Simulation summary

- InNa3O8P2 in C2/m, selenium incorporated on the oxygen sublattice (site 3 of 3), 1 out of 24: optB86b-vdW (remark: doubtful: it includes the strain energy of another functional's geometry) substitution energy 4.30 eV
- thortveitite-type Ge2In2O7, platinum incorporated on the indium sublattice, 1 out of 6: DFT (r2SCAN) substitution energy 4.96 eV
- USi3 in Pm-3m, Y substituting for U, 1 in 8: DFT (r2SCAN) substitution energy 0.56 eV
- Ca5GaGe2 in I4/mcm, indium incorporated on the gallium sublattice, 1 out of 4: r²SCAN+SOC (remark: doubtful: it includes the strain energy of another functional's geometry) substitution energy -0.34 eV
- GePd2 in I4/mmm, zinc incorporated on the germanium sublattice, 1 out of 8: r²SCAN+SOC (remark: doubtful: it includes the strain energy of another functional's geometry) substitution energy 0.15 eV
- BaP10 in Cmc2_1, antimony incorporated on the phosphorus sublattice (site 6 of 8), 1 out of 60: DFT-PBEsol substitution energy 0.86 eV
- Au2CuSn in R3m, lithium incorporated on the gold sublattice (10-fold site), 1 out of 16: hybrid DFT (HSE06) substitution energy -0.61 eV
- AgAl7Ca2 in P-4m2, copper incorporated on the silver sublattice, 1 out of 4: DFT-PBEsol substitution energy 0.18 eV
- MgSeTeZn in R3m, antimony incorporated on the selenium sublattice, 1 out of 7: PET-OMat-S (machine-learned potential) substitution energy 2.63 eV
- Al3Pd2Sc3Si in P31m, gold incorporated on the palladium sublattice, 1 out of 12: r²SCAN+SOC (remark: doubtful: it includes the strain energy of another functional's geometry) substitution energy 0.20 eV
- BaGaZn in P6_3/mmc, cesium incorporated on the barium sublattice, 1 out of 8: DFT (LDA) (remark: doubtful: it includes the strain energy of another functional's geometry) substitution energy 1.56 eV
- Sn4Si4CGe7 in P1, Sb substituting for Si (site 4 of 4), 1 in 8: DFT-PBEsol substitution energy 0.70 eV